According to DFT (PBEsol), wurtzite-structure ZnS with 8.33% of its cation sites occupied by Ca (fully relaxed, single Zn₄₄Ca₄S₄₈ SQS, single domain) (remark: not checked against measurements) has an elastic stiffness constant C11 of 112 GPa, an elastic stiffness constant C12 of 59 GPa, an elastic stiffness constant C13 of 49 GPa, an elastic stiffness constant C33 of 110 GPa and an elastic stiffness constant C44 of 25 GPa.

According to r²SCAN+rVV10, polar orthorhombic (Pca21) Hf0.5Zr0.5O2 with Sr on 6.25% of the cation sites and W on 6.25% of the cation sites (stress-free, one quasi-random Hf14Zr14Sr2W2O64 cell, single domain, axis 1 the long one and 3 along the polarization as counted from fluorite) (remark: not checked against measurements) has an elastic stiffness constant C11 of 326 GPa, an elastic stiffness constant C22 of 367 GPa, an elastic stiffness constant C33 of 356 GPa, an elastic stiffness constant C23 of 123 GPa, an elastic stiffness constant C13 of 101 GPa and an elastic stiffness constant C12 of 128 GPa.